First-principles data

We ran HSE06 + SOC on holes in BaAgAlF6 (P312) (remark: The holes are so heavy that they may hop rather than move in bands, which the calculation assumes) and found that its S at carrier concentration 1e+18 cm⁻³ and T = 300 K is 810 uV/K, its S at carrier concentration 1e+19 cm⁻³ and T = 300 K is 612 uV/K, its S at carrier concentration 1e+20 cm⁻³ and T = 300 K is 414 uV/K and its S at carrier concentration 1e+21 cm⁻³ and T = 300 K is 216 uV/K.
When holes in orthorhombic ordered Sn0.75Ge0.25O2 (Immm) is calculated with HSE06 + SOC, the S at carrier concentration 1e+18 cm⁻³ and T = 300 K is 543 uV/K, the S at carrier concentration 1e+19 cm⁻³ and T = 300 K is 346 uV/K, the S at carrier concentration 1e+20 cm⁻³ and T = 300 K is 163 uV/K and the S at carrier concentration 1e+21 cm⁻³ and T = 300 K is 48 uV/K.
When electrons in monoclinic RbNaLi6Si2O8 (C2/m) is calculated with HSE06 + SOC, the S at carrier concentration 1e+18 cm⁻³ and T = 300 K is -411 uV/K, the S at carrier concentration 1e+19 cm⁻³ and T = 300 K is -220 uV/K and the S at carrier concentration 1e+20 cm⁻³ and T = 300 K is -72 uV/K.
When holes in Rb2Si4O9 (P63/m) is calculated with HSE06 + SOC, the S at carrier concentration 1e+18 cm⁻³ and T = 300 K is 696 uV/K, the S at carrier concentration 1e+19 cm⁻³ and T = 300 K is 498 uV/K, the S at carrier concentration 1e+20 cm⁻³ and T = 300 K is 301 uV/K and the S at carrier concentration 1e+21 cm⁻³ and T = 300 K is 120 uV/K.
When electrons in orthorhombic TiCoAs (Pnma) is calculated with HSE06 + SOC, the S at carrier concentration 1e+18 cm⁻³ and T = 300 K is -11 uV/K, the S at carrier concentration 1e+19 cm⁻³ and T = 300 K is -12 uV/K, the S at carrier concentration 1e+20 cm⁻³ and T = 300 K is -19 uV/K and the S at carrier concentration 1e+21 cm⁻³ and T = 300 K is -30 uV/K.
When electrons in orthorhombic RbAuTe (Pmma) is calculated with r²SCAN + SOC (remark: The undoped crystal's own electrons and holes change the coefficient by 10 μV/K or more up to 10¹⁸ per cm³ at 900 K, and the second set's often at heavier doping and lower temperature too. Those values hang on the gap, and on giving electrons and holes the same relaxation time. r2SCAN usually makes a gap too narrow. HSE06 gives these bands a gap of 1.40 eV), the S at carrier concentration 1e+18 cm⁻³ and T = 300 K is -416 uV/K, the S at carrier concentration 1e+19 cm⁻³ and T = 300 K is -222 uV/K and the S at carrier concentration 1e+20 cm⁻³ and T = 300 K is -69 uV/K.
We ran r²SCAN + SOC on holes in Cs2LiScI6 (P-3m1) and found that its S at carrier concentration 1e+18 cm⁻³ and T = 300 K is 592 uV/K, its S at carrier concentration 1e+19 cm⁻³ and T = 300 K is 395 uV/K, its S at carrier concentration 1e+20 cm⁻³ and T = 300 K is 208 uV/K and its S at carrier concentration 1e+21 cm⁻³ and T = 300 K is 84 uV/K.
We ran r²SCAN + SOC on electrons in orthorhombic BaVO3Cl (Pnma) and found that its S at carrier concentration 1e+18 cm⁻³ and T = 300 K is -650 uV/K, its S at carrier concentration 1e+19 cm⁻³ and T = 300 K is -452 uV/K, its S at carrier concentration 1e+20 cm⁻³ and T = 300 K is -259 uV/K and its S at carrier concentration 1e+21 cm⁻³ and T = 300 K is -91 uV/K.